Computed values

According to r2SCAN+U, Fe3BO6 (Pnma) has a rms displacement at 298 K (O, a) of 0.070 Å, a rms displacement at 298 K (O, b) of 0.071 Å and a rms displacement at 298 K (O, c) of 0.068 Å.
According to DFT-r2SCAN, monoclinic Ag2 Pd1 Pt3 S8 (No. 10) has a rms displacement at 298 K (Pt, a) of 0.078 Å, a rms displacement at 298 K (Pt, b) of 0.070 Å, a rms displacement at 298 K (Pt, c) of 0.073 Å, a rms displacement at 298 K (S, a) of 0.089 Å, a rms displacement at 298 K (S, b) of 0.081 Å and a rms displacement at 298 K (S, c) of 0.088 Å.
According to DFT-r2SCAN, monoclinic In2 O6 Rb3 Tl1 (No. 12) has a rms displacement at 298 K (In, a) of 0.067 Å, a rms displacement at 298 K (In, b) of 0.067 Å, a rms displacement at 298 K (In, c) of 0.078 Å, a rms displacement at 298 K (O, a) of 0.084 Å, a rms displacement at 298 K (O, b) of 0.084 Å and a rms displacement at 298 K (O, c) of 0.086 Å.
At the r2SCAN+rVV10 level, trigonal Sb2 Sn2 Te5 (No. 164) shows a rms displacement at 298 K (Sn, c) of 0.128 Å, a rms displacement at 298 K (Sn, perpendicular to c) of 0.114 Å, a rms displacement at 298 K (Sb, c) of 0.138 Å, a rms displacement at 298 K (Sb, perpendicular to c) of 0.121 Å, a rms displacement at 298 K (Te, c) of 0.111 Å and a rms displacement at 298 K (Te, perpendicular to c) of 0.100 Å.
According to r2SCAN+U, CaMn<sub>2</sub>O<sub>4</sub> marokite has a rms displacement at 298 K (Ca, a) of 0.065 Å, a rms displacement at 298 K (Ca, b) of 0.075 Å, a rms displacement at 298 K (Ca, c) of 0.080 Å, a rms displacement at 298 K (Mn, a) of 0.080 Å, a rms displacement at 298 K (Mn, b) of 0.068 Å and a rms displacement at 298 K (Mn, c) of 0.059 Å.
At the r2SCAN+U level, Ba3FeRhO6 (R-3c) shows a rms displacement at 298 K (Ba, c) of 0.083 Å, a rms displacement at 298 K (Ba, perpendicular to c) of 0.077 Å, a rms displacement at 298 K (Fe, c) of 0.070 Å, a rms displacement at 298 K (Fe, perpendicular to c) of 0.070 Å, a rms displacement at 298 K (Rh, c) of 0.057 Å and a rms displacement at 298 K (Rh, perpendicular to c) of 0.061 Å.
According to DFT-r2SCAN, orthorhombic B1 Ni1 (No. 62) has a rms displacement at 298 K (Ni, a) of 0.066 Å, a rms displacement at 298 K (Ni, b) of 0.068 Å, a rms displacement at 298 K (Ni, c) of 0.060 Å, a rms displacement at 298 K (B, a) of 0.071 Å, a rms displacement at 298 K (B, b) of 0.062 Å and a rms displacement at 298 K (B, c) of 0.068 Å.
At the r2SCAN+rVV10 level, orthorhombic Ba3 Pt1 Se2 (No. 71) shows a rms displacement at 298 K (Se, a) of 0.107 Å, a rms displacement at 298 K (Se, b) of 0.105 Å and a rms displacement at 298 K (Se, c) of 0.109 Å.
At the DFT-r2SCAN level, Hf2AlN MAX phase (P63/mmc) shows a rms displacement at 298 K (Hf, c) of 0.055 Å, a rms displacement at 298 K (Hf, perpendicular to c) of 0.052 Å, a rms displacement at 298 K (Al, c) of 0.060 Å, a rms displacement at 298 K (Al, perpendicular to c) of 0.099 Å, a rms displacement at 298 K (N, c) of 0.068 Å and a rms displacement at 298 K (N, perpendicular to c) of 0.060 Å.
At the r2SCAN+rVV10 level, tetragonal ordered Mg<sub>0.5</sub>Hg<sub>0.5</sub>Se (No. 115) shows a rms displacement at 298 K (Mg, c) of 0.149 Å, a rms displacement at 298 K (Mg, perpendicular to c) of 0.144 Å, a rms displacement at 298 K (Hg, c) of 0.209 Å, a rms displacement at 298 K (Hg, perpendicular to c) of 0.188 Å, a rms displacement at 298 K (Se, c) of 0.143 Å and a rms displacement at 298 K (Se, perpendicular to c) of 0.144 Å.
At the DFT-r2SCAN level, trigonal C1 N2 O2 Y2 (No. 164) shows a rms displacement at 298 K (Y, c) of 0.069 Å, a rms displacement at 298 K (Y, perpendicular to c) of 0.070 Å, a rms displacement at 298 K (C, c) of 0.073 Å, a rms displacement at 298 K (C, perpendicular to c) of 0.089 Å, a rms displacement at 298 K (O, c) of 0.080 Å and a rms displacement at 298 K (O, perpendicular to c) of 0.079 Å.
According to r2SCAN+U, trigonal Fe1 O6 Pt1 Sb1 (No. 163) has a rms displacement at 298 K (Fe, c) of 0.065 Å, a rms displacement at 298 K (Fe, perpendicular to c) of 0.064 Å, a rms displacement at 298 K (Pt, c) of 0.054 Å, a rms displacement at 298 K (Pt, perpendicular to c) of 0.045 Å, a rms displacement at 298 K (Sb, c) of 0.060 Å and a rms displacement at 298 K (Sb, perpendicular to c) of 0.049 Å.
According to DFT-r2SCAN, hexagonal Bi1 Pd1 (No. 194) has a rms displacement at 298 K (Pd, c) of 0.092 Å, a rms displacement at 298 K (Pd, perpendicular to c) of 0.120 Å, a rms displacement at 298 K (Bi, c) of 0.110 Å and a rms displacement at 298 K (Bi, perpendicular to c) of 0.100 Å.
At the DFT-r2SCAN level, post-aragonite BaCO<sub>3</sub> shows a rms displacement at 298 K (Ba, a) of 0.119 Å, a rms displacement at 298 K (Ba, b) of 0.089 Å, a rms displacement at 298 K (Ba, c) of 0.095 Å, a rms displacement at 298 K (C, a) of 0.113 Å, a rms displacement at 298 K (C, b) of 0.092 Å and a rms displacement at 298 K (C, c) of 0.083 Å.
According to DFT-r2SCAN, orthorhombic La1 O1 Se1 (No. 64) has a rms displacement at 298 K (La, a) of 0.080 Å, a rms displacement at 298 K (La, b) of 0.074 Å, a rms displacement at 298 K (La, c) of 0.075 Å, a rms displacement at 298 K (O, a) of 0.096 Å, a rms displacement at 298 K (O, b) of 0.085 Å and a rms displacement at 298 K (O, c) of 0.085 Å.
According to DFT-r2SCAN, monoclinic As1 Fe1 Te1 (No. 14) has a rms displacement at 298 K (Fe, a) of 0.056 Å, a rms displacement at 298 K (Fe, b) of 0.055 Å, a rms displacement at 298 K (Fe, c) of 0.055 Å, a rms displacement at 298 K (As, a) of 0.062 Å, a rms displacement at 298 K (As, b) of 0.061 Å and a rms displacement at 298 K (As, c) of 0.061 Å.
At the r2SCAN+rVV10 level, K6InTe4Cl (P63mc) shows a rms displacement at 298 K (Cl, c) of 0.156 Å and a rms displacement at 298 K (Cl, perpendicular to c) of 0.162 Å.
At the r2SCAN+U level, tetragonal Fe1 Mn1 O6 Sb1 (No. 102) shows a rms displacement at 298 K (Mn, c) of 0.048 Å, a rms displacement at 298 K (Mn, perpendicular to c) of 0.052 Å, a rms displacement at 298 K (Fe, c) of 0.053 Å, a rms displacement at 298 K (Fe, perpendicular to c) of 0.064 Å, a rms displacement at 298 K (Sb, c) of 0.046 Å and a rms displacement at 298 K (Sb, perpendicular to c) of 0.051 Å.
At the r2SCAN+U level, trigonal F6 Li2 Mn1 (No. 164) shows a rms displacement at 298 K (Li, c) of 0.163 Å, a rms displacement at 298 K (Li, perpendicular to c) of 0.123 Å, a rms displacement at 298 K (Mn, c) of 0.079 Å, a rms displacement at 298 K (Mn, perpendicular to c) of 0.075 Å, a rms displacement at 298 K (F, c) of 0.103 Å and a rms displacement at 298 K (F, perpendicular to c) of 0.101 Å.
At the DFT-r2SCAN level, rhombohedral Mo1 O12 Y6 (No. 148) shows a rms displacement at 298 K (Y, c) of 0.066 Å, a rms displacement at 298 K (Y, perpendicular to c) of 0.069 Å, a rms displacement at 298 K (Mo, c) of 0.060 Å, a rms displacement at 298 K (Mo, perpendicular to c) of 0.058 Å, a rms displacement at 298 K (O, c) of 0.078 Å and a rms displacement at 298 K (O, perpendicular to c) of 0.082 Å.
At the r2SCAN+U level, rhombohedral B6 Cr1 O18 Sr6 Y1 (No. 148) shows a rms displacement at 298 K (B, c) of 0.073 Å, a rms displacement at 298 K (B, perpendicular to c) of 0.078 Å, a rms displacement at 298 K (O, c) of 0.084 Å and a rms displacement at 298 K (O, perpendicular to c) of 0.093 Å.
At the r2SCAN+U level, Ca3Mo2O7 (Cc) shows a rms displacement at 298 K (O, a) of 0.083 Å, a rms displacement at 298 K (O, b) of 0.084 Å and a rms displacement at 298 K (O, c) of 0.085 Å.
According to DFT-r2SCAN, triclinic Li4 O7 P2 (No. 2) has a rms displacement at 298 K (O, a) of 0.100 Å, a rms displacement at 298 K (O, b) of 0.105 Å and a rms displacement at 298 K (O, c) of 0.095 Å.
According to DFT-r2SCAN, monoclinic Ag1 F6 Mg1 Zn1 (No. 15) has a rms displacement at 298 K (Ag, a) of 0.087 Å, a rms displacement at 298 K (Ag, b) of 0.093 Å, a rms displacement at 298 K (Ag, c) of 0.084 Å, a rms displacement at 298 K (Mg, a) of 0.088 Å, a rms displacement at 298 K (Mg, b) of 0.090 Å and a rms displacement at 298 K (Mg, c) of 0.106 Å.
At the DFT-r2SCAN level, orthorhombic Ag2 O2 Pd1 (No. 71) shows a rms displacement at 298 K (Ag, a) of 0.167 Å, a rms displacement at 298 K (Ag, b) of 0.103 Å, a rms displacement at 298 K (Ag, c) of 0.130 Å, a rms displacement at 298 K (Pd, a) of 0.092 Å, a rms displacement at 298 K (Pd, b) of 0.087 Å and a rms displacement at 298 K (Pd, c) of 0.121 Å.
According to r2SCAN+rVV10, orthorhombic P2 Sr2 Zn1 (No. 72) has a rms displacement at 298 K (Sr, a) of 0.105 Å, a rms displacement at 298 K (Sr, b) of 0.098 Å, a rms displacement at 298 K (Sr, c) of 0.101 Å, a rms displacement at 298 K (Zn, a) of 0.097 Å, a rms displacement at 298 K (Zn, b) of 0.104 Å and a rms displacement at 298 K (Zn, c) of 0.096 Å.
According to DFT-r2SCAN, α-NdB<sub>3</sub>O<sub>6</sub> has a rms displacement at 298 K (Nd, a) of 0.067 Å, a rms displacement at 298 K (Nd, b) of 0.065 Å, a rms displacement at 298 K (Nd, c) of 0.070 Å, a rms displacement at 298 K (B, a) of 0.072 Å, a rms displacement at 298 K (B, b) of 0.068 Å and a rms displacement at 298 K (B, c) of 0.079 Å.
According to DFT-r2SCAN, NZP-type BaTi<sub>4</sub>(PO<sub>4</sub>)<sub>6</sub> has a rms displacement at 298 K (Ba, c) of 0.062 Å, a rms displacement at 298 K (Ba, perpendicular to c) of 0.161 Å, a rms displacement at 298 K (Ti, c) of 0.062 Å, a rms displacement at 298 K (Ti, perpendicular to c) of 0.069 Å, a rms displacement at 298 K (P, c) of 0.067 Å and a rms displacement at 298 K (P, perpendicular to c) of 0.068 Å.
According to r2SCAN+rVV10, PtGeSe4 (C2/m) has a rms displacement at 298 K (Pt, a) of 0.086 Å, a rms displacement at 298 K (Pt, b) of 0.062 Å, a rms displacement at 298 K (Pt, c) of 0.063 Å, a rms displacement at 298 K (Ge, a) of 0.111 Å, a rms displacement at 298 K (Ge, b) of 0.079 Å and a rms displacement at 298 K (Ge, c) of 0.076 Å.
At the DFT-r2SCAN level, tetragonal Be1 Li2 S4 Si1 (No. 82) shows a rms displacement at 298 K (S, c) of 0.103 Å and a rms displacement at 298 K (S, perpendicular to c) of 0.094 Å.
At the DFT-r2SCAN level, monoclinic La2 Nb1 O6 Rb1 (No. 12) shows a rms displacement at 298 K (Nb, a) of 0.067 Å, a rms displacement at 298 K (Nb, b) of 0.066 Å, a rms displacement at 298 K (Nb, c) of 0.065 Å, a rms displacement at 298 K (O, a) of 0.090 Å, a rms displacement at 298 K (O, b) of 0.088 Å and a rms displacement at 298 K (O, c) of 0.098 Å.
At the r2SCAN+U level, orthorhombic Mg3 Ni1 O4 (No. 65) shows a rms displacement at 298 K (Mg, a) of 0.063 Å, a rms displacement at 298 K (Mg, b) of 0.063 Å, a rms displacement at 298 K (Mg, c) of 0.062 Å, a rms displacement at 298 K (Ni, a) of 0.058 Å, a rms displacement at 298 K (Ni, b) of 0.058 Å and a rms displacement at 298 K (Ni, c) of 0.058 Å.